Calculations on tetragonal SrNiBi₂ (space group P4/nmm, No. 129) with r²SCAN+rVV10 yield a 4d-projected local density of states at the Fermi level per eV per strontium atom of 0.48, a 3d-projected local density of states at the Fermi level per eV per nickel atom of 0.83, a 6s-projected local density of states at the Fermi level per eV per bismuth atom of 0.022 and a 6p-projected local density of states at the Fermi level per eV per bismuth atom of 0.53. With DFT-r2SCAN, we obtain for tetragonal VPt₂Ag (space group P4/mmm, No. 123) a 3d-projected local density of states at the Fermi level per eV per vanadium atom of 1.46, a 5d-projected local density of states at the Fermi level per eV per platinum atom of 0.41 and a 4d-projected local density of states at the Fermi level per eV per silver atom of 0.079. With r²SCAN+U, we obtain for Rb2Pu2Br7 (space group Cmmm) a 6d-projected local density of states at the Fermi level per eV per plutonium atom of 0.039, a 5f-projected local density of states at the Fermi level per eV per plutonium atom of 4.23 and a 4p-projected local density of states at the Fermi level per eV per bromine atom of 0.031. Calculations on orthorhombic YCo₂Al₈ (space group Pbam, No. 55) with DFT-r2SCAN yield a 4d-projected local density of states at the Fermi level per eV per yttrium atom of 0.56, a 3d-projected local density of states at the Fermi level per eV per cobalt atom of 0.64 and a 3p-projected local density of states at the Fermi level per eV per aluminum atom of 0.18. Calculations on orthorhombic Y₅Ni₂Au₂ (space group Cmce, No. 64) with DFT-r2SCAN yield a 4d-projected local density of states at the Fermi level per eV per yttrium atom of 0.79, a 3d-projected local density of states at the Fermi level per eV per nickel atom of 0.28 and a 5d-projected local density of states at the Fermi level per eV per gold atom of 0.051. With DFT-r2SCAN, we obtain for GdMo2Al4 (space group I4/mmm) a 5d-projected local density of states at the Fermi level per eV per gadolinium atom of 0.48, a 4f-projected local density of states at the Fermi level per eV per gadolinium atom of 0.018, a 4d-projected local density of states at the Fermi level per eV per molybdenum atom of 1.06 and a 3p-projected local density of states at the Fermi level per eV per aluminum atom of 0.13. With DFT-r2SCAN, we obtain for Eu2(AsO4)(CO3) (space group P-1) a 5d-projected local density of states at the Fermi level per eV per europium atom of 0.023, a 4f-projected local density of states at the Fermi level per eV per europium atom of 4.91, a 2p-projected local density of states at the Fermi level per eV per carbon atom of 0.010, a 4s-projected local density of states at the Fermi level per eV per arsenic atom of 0.003, a 4p-projected local density of states at the Fermi level per eV per arsenic atom of 0.007 and a 2p-projected local density of states at the Fermi level per eV per oxygen atom of 0.040. Calculations on monoclinic La₈CoAu₂ (space group C2/m, No. 12) with DFT-r2SCAN yield a 5d-projected local density of states at the Fermi level per eV per lanthanum atom of 0.99, a 4f-projected local density of states at the Fermi level per eV per lanthanum atom of 0.11, a 3d-projected local density of states at the Fermi level per eV per cobalt atom of 0.27 and a 5d-projected local density of states at the Fermi level per eV per gold atom of 0.057. With DFT-r2SCAN, we obtain for monoclinic LaCeRu₂Sn₂ (space group Cm, No. 8) a 5p-projected local density of states at the Fermi level per eV per tin atom of 0.24. With DFT-r2SCAN, we obtain for orthorhombic ZrVW (space group Imma, No. 74) a 4d-projected local density of states at the Fermi level per eV per zirconium atom of 0.98, a 3d-projected local density of states at the Fermi level per eV per vanadium atom of 1.45 and a 5d-projected local density of states at the Fermi level per eV per tungsten atom of 0.43. Calculations on monoclinic Rb₂Cu₂ScS₄ (space group C2/m, No. 12) with DFT-r2SCAN yield a 3d-projected local density of states at the Fermi level per eV per copper atom of 0.58, a 3d-projected local density of states at the Fermi level per eV per scandium atom of 0.053 and a 3p-projected local density of states at the Fermi level per eV per sulfur atom of 0.41. Calculations on hexagonal SrAuAl (space group P6̄m2, No. 187) with DFT-r2SCAN yield a 4d-projected local density of states at the Fermi level per eV per strontium atom of 0.43, a 5d-projected local density of states at the Fermi level per eV per gold atom of 0.092 and a 3p-projected local density of states at the Fermi level per eV per aluminum atom of 0.99. With DFT-r2SCAN, we obtain for hexagonal HfTi₃ (space group P6₃/mmc, No. 194) a 5d-projected local density of states at the Fermi level per eV per hafnium atom of 0.44 and a 3d-projected local density of states at the Fermi level per eV per titanium atom of 0.90. Calculations on monoclinic NiRh₂Te₄ (space group C2/m, No. 12) with DFT-r2SCAN yield a 3d-projected local density of states at the Fermi level per eV per nickel atom of 0.52, a 4d-projected local density of states at the Fermi level per eV per rhodium atom of 0.23, a 5s-projected local density of states at the Fermi level per eV per tellurium atom of 0.020 and a 5p-projected local density of states at the Fermi level per eV per tellurium atom of 0.26. Calculations on triclinic MgPd₇Cu₄ (space group P1̄, No. 2) with DFT-r2SCAN yield a 4d-projected local density of states at the Fermi level per eV per palladium atom of 0.43 and a 3d-projected local density of states at the Fermi level per eV per copper atom of 0.12. With DFT-r2SCAN, we obtain for orthorhombic V₃GeN (space group Cmcm, No. 63) a 3d-projected local density of states at the Fermi level per eV per vanadium atom of 1.11, a 4s-projected local density of states at the Fermi level per eV per germanium atom of 0.014, a 4p-projected local density of states at the Fermi level per eV per germanium atom of 0.12 and a 2p-projected local density of states at the Fermi level per eV per nitrogen atom of 0.087. Calculations on monoclinic La₄Bi₂N₂S (space group C2/m, No. 12) with r²SCAN+rVV10 yield a 5d-projected local density of states at the Fermi level per eV per lanthanum atom of 0.14, a 4f-projected local density of states at the Fermi level per eV per lanthanum atom of 0.029, a 6s-projected local density of states at the Fermi level per eV per bismuth atom of 0.012, a 6p-projected local density of states at the Fermi level per eV per bismuth atom of 0.53, a 2p-projected local density of states at the Fermi level per eV per nitrogen atom of 0.033 and a 3p-projected local density of states at the Fermi level per eV per sulfur atom of 0.007. With DFT-r2SCAN, we obtain for rhombohedral YNi₂Al (space group R3̄m, No. 166) a 4d-projected local density of states at the Fermi level per eV per yttrium atom of 0.62, a 3d-projected local density of states at the Fermi level per eV per nickel atom of 0.43 and a 3p-projected local density of states at the Fermi level per eV per aluminum atom of 0.54. With DFT-r2SCAN, we obtain for monoclinic Y₂Nb₄Zn₃C₃ (space group C2/c, No. 15) a 4d-projected local density of states at the Fermi level per eV per yttrium atom of 0.49, a 4d-projected local density of states at the Fermi level per eV per niobium atom of 0.70, a 3d-projected local density of states at the Fermi level per eV per zinc atom of 0.014 and a 2p-projected local density of states at the Fermi level per eV per carbon atom of 0.12. With DFT-r2SCAN, we obtain for monoclinic VCo₂Pt₈ (space group C2/m, No. 12) a 3d-projected local density of states at the Fermi level per eV per vanadium atom of 1.53, a 3d-projected local density of states at the Fermi level per eV per cobalt atom of 1.05 and a 5d-projected local density of states at the Fermi level per eV per platinum atom of 0.68. Calculations on rhombohedral Cs₂MgPd₃F₁₂ (space group R3̄m, No. 166) with DFT-r2SCAN yield a 4d-projected local density of states at the Fermi level per eV per palladium atom of 0.21 and a 2p-projected local density of states at the Fermi level per eV per fluorine atom of 0.037. With DFT-r2SCAN, we obtain for tetragonal Hf₂PdAg₃ (space group P4mm, No. 99) a 5d-projected local density of states at the Fermi level per eV per hafnium atom of 0.49, a 4d-projected local density of states at the Fermi level per eV per palladium atom of 0.090 and a 4d-projected local density of states at the Fermi level per eV per silver atom of 0.025. With DFT-r2SCAN, we obtain for orthorhombic Ti₅FeIr₆ (space group Immm, No. 71) a 3d-projected local density of states at the Fermi level per eV per titanium atom of 0.52, a 3d-projected local density of states at the Fermi level per eV per iron atom of 0.55 and a 5d-projected local density of states at the Fermi level per eV per iridium atom of 0.22. Calculations on YMg2Ag (space group Cmcm) with DFT-r2SCAN yield a 4d-projected local density of states at the Fermi level per eV per yttrium atom of 1.29 and a 4d-projected local density of states at the Fermi level per eV per silver atom of 0.030. With DFT-r2SCAN, we obtain for MgZr2Ga (space group P4/mmm) a 4d-projected local density of states at the Fermi level per eV per zirconium atom of 1.34, a 4s-projected local density of states at the Fermi level per eV per gallium atom of 0.006 and a 4p-projected local density of states at the Fermi level per eV per gallium atom of 0.26. Calculations on monoclinic ScPd₂Al₂ (space group C2/m, No. 12) with DFT-r2SCAN yield a 3d-projected local density of states at the Fermi level per eV per scandium atom of 0.59, a 4d-projected local density of states at the Fermi level per eV per palladium atom of 0.16 and a 3p-projected local density of states at the Fermi level per eV per aluminum atom of 0.31. With DFT-r2SCAN, we obtain for tetragonal BaFe₂C₂ (space group I4/mmm, No. 139) a 5d-projected local density of states at the Fermi level per eV per barium atom of 0.27, a 3d-projected local density of states at the Fermi level per eV per iron atom of 0.79 and a 2p-projected local density of states at the Fermi level per eV per carbon atom of 0.11. Calculations on CrMnZn (space group Imm2) with DFT-r2SCAN yield a 3d-projected local density of states at the Fermi level per eV per chromium atom of 0.36, a 3d-projected local density of states at the Fermi level per eV per manganese atom of 0.21 and a 3d-projected local density of states at the Fermi level per eV per zinc atom of 0.003. Calculations on monoclinic NiPd₂Sn₄ (space group C2/m, No. 12) with DFT-r2SCAN yield a 3d-projected local density of states at the Fermi level per eV per nickel atom of 0.45, a 4d-projected local density of states at the Fermi level per eV per palladium atom of 0.18, a 5s-projected local density of states at the Fermi level per eV per tin atom of 0.076 and a 5p-projected local density of states at the Fermi level per eV per tin atom of 0.39. Calculations on Hf3Ti2Rh3 (space group Immm) with DFT-r2SCAN yield a 5d-projected local density of states at the Fermi level per eV per hafnium atom of 0.45, a 3d-projected local density of states at the Fermi level per eV per titanium atom of 0.69 and a 4d-projected local density of states at the Fermi level per eV per rhodium atom of 0.31. Calculations on Ca4Zn3 (space group R-3m) with DFT-r2SCAN yield a 3d-projected local density of states at the Fermi level per eV per calcium atom of 0.49 and a 3d-projected local density of states at the Fermi level per eV per zinc atom of 0.004. With DFT-r2SCAN, we obtain for orthorhombic TiTaMo₄ (space group Cmmm, No. 65) a 3d-projected local density of states at the Fermi level per eV per titanium atom of 0.62, a 5d-projected local density of states at the Fermi level per eV per tantalum atom of 0.42 and a 4d-projected local density of states at the Fermi level per eV per molybdenum atom of 0.37.